Simulation summary

compound; symmetry; case; theory; remark; result
β-Si3N4(0001) (NH2: 6.0 nm⁻², NH: 6.0 nm⁻²); -; band of the antisymmetric N-H stretch of hydrogen-bonded NH2 bonded to Si (one mode per cell) at the reacting site after the step Mo(CO)6 → Mo(CO)5* + CO, supercell cross-section 1.5 nm²; r2SCAN+rVV10; "such values missed their lab check in r2SCAN+rVV10; the product may have lower forms"; "harmonic vibrational frequency 3611 cm⁻¹; harmonic wavenumber with deuterium substituted for hydrogen 2659 cm⁻¹"
α-cristobalite SiO2(101) with 4.9 single silanols per nm²; -; band of the O-H stretch of hydrogen-bonded OH bonded to Si (one mode per cell) at the reacting site after the step O-HfCl3* + H2O → O-HfCl2(OH)* + HCl (earlier: HfCl4 binds at O-H and loses Cl as HCl), 1.6 nm² cell; r2SCAN+rVV10; "such values missed their lab check in r2SCAN+rVV10; the product may have lower forms"; "harmonic vibrational frequency 3408 cm⁻¹; harmonic wavenumber with deuterium substituted for hydrogen 2489 cm⁻¹"
Si (001) (2×1 phase, H-capped elsewhere); -; band of the rock of SiH3 bonded to Ge (2 modes per cell) at the reacting site after the step SiH3Cl(g) → SiH3* + Cl* (at the two atoms of one dimer (bare Ge and bare Ge)), supercell cross-section 2.4 nm²; PBEsol; the product may have lower forms; intensity-weighted harmonic frequency ΣI_iω_i/ΣI_i 480 cm⁻¹
wurtzite GaN; P63mc; As on N's site next to interstitial H, charge -1, Cs symmetry, local vibrational mode: the 2nd highest of 3; r2SCAN; -; "harmonic frequency 1352 cm⁻¹; harmonic vibrational frequency of the deuterated defect (H → D) 987 cm⁻¹"
hydroxylated monoclinic HfO2(-111) with terminal and bridging OH densities of 2.3 and 2.3 nm⁻² respectively; -; "band of the skeletal bend at Hf bonded to F and six O (mixed with the skeletal bend at W bonded to five F and two O; the 2nd highest in wavenumber of 4 such; one mode per cell) at the reacting site after the step O-H* + WF6 → O-WF5* + HF, supercell cross-section 1.3 nm²"; rev-vdW-DF2; "such values missed their lab check in r2SCAN+rVV10; the product may have lower forms"; harmonic vibrational frequency 554 cm⁻¹
4H-silicon carbide; -; Ti–H complex (Ti(Si)–H(i)), 4H polytype, charge -1, Cs symmetry, local vibrational mode: the 2nd highest of 3; PBEsol at r2SCAN's lattice; -; harmonic frequency 1283 cm⁻¹
α-alumina; #167; Ca–H complex (Ca(Al)–H(i)), charge +1, C1 symmetry, local vibrational mode: the 3rd highest of 3, a bend or wag of H across its bond to O; RPBE at r2SCAN's lattice; -; harmonic frequency 1018 cm⁻¹